Computed values

Si(111), with one OH on each top Si atom, etch step (*Si)3Si(OH) + HCl(g) → (*Si)2SiCl(OH) + *SiH (HCl breaking the Si-Si back bond), 1.15 nm² cell by rev-vdW-DF2//r²SCAN+rVV10 (remark: r2SCAN+rVV10 missed its lab check on barriers; a higher saddle may lie on the way; a lower path may exist; the saddle covers only a later part of the step) → activation energy from the adsorbed state 1.39 eV, ΔE‡ measured from the separated reactants 0.83 eV
fluorinated monoclinic ZrO2(-111), with 18.0 F per nm², reaction ZrCl4* → Zr vacancy + ZrCl4(g) at a top Zr atom (originally bonded to 6 F; already out on the surface, 6.4 Å from its lattice site), in a rebuilt form of the surface, 1.33 nm² cell by r²SCAN+rVV10 (remark: not checked against measurements; a state may be metastable; the surface has many rebuilt forms, and lower ones may exist; the surface is metastable, as it has a lower form) → desorption energy of the etching product 2.09 eV